DFT results

At the HSE level, Ti on Si's site next to a vacancy of C in 4H-SiC (P63mc) (in its lowest form at each charge) (remark: the spin is unsure; not checked against measurements) shows a change in formation energy at a hydrostatic volume change of -1.5% (charge 0) of 1 meV, a change in formation energy at a hydrostatic volume change of +1.5% (charge 0) of -11 meV, a change in formation energy at -2% biaxial strain in the (001) plane (charge 0) of -221 meV, a change in formation energy at +2% biaxial strain in the (001) plane (charge 0) of 72 meV, a change in formation energy at -1% strain under uniaxial stress along [100] in the most favourable orientation (charge 0) of -114 meV and a change in formation energy at +1% strain under uniaxial stress along [100] in the most favourable orientation (charge 0) of -13 meV.